trigonal CdSr₂I₆ (space group P3̄1m, #162), 1.5 GPa
functional: MACE-MPA-0+D3(BJ) (machine-learned potential)
atomic volume: 38.6 Å³ per atom

orthorhombic PdPt₅ (space group Cmmm, #65), +4.5% [001]/[100] shear strain
functional: MS0
density of states within about 0.2 eV of the Fermi energy: 1.575 states/eV per atom
strain energy: 6.764 meV per atom
shearing stress: 3.511 GPa

HfPt3S8 (space group P-3m1), -1.5% biaxial strain in the (0001) plane
functional: HISS+SOC
theoretical bandgap energy: 1.35 eV

rhombohedral Mg₃S₂Se (space group R3m, #160)
functional: r²SCAN
a-axis lattice constant: 4.082 Å
c-axis length: 29.75 Å
theoretical density: 2.507 g/cm3
⟨dNN⟩: 2.470 Å